{"compound": "WHfO₄", "space_group": "Pc", "system": "(100) plane strained biaxially by -0.75%", "method": "MACE-MPA-0 (machine-learned potential)", "average volume per atom [Å3/atom]": 11.8}
{"compound": "NbHf₂Sc", "space_group": "Pmm2", "system": "(001) plane strained biaxially by -3%", "method": "DFT (PBE)", "average volume per atom [Å3/atom]": 20.9}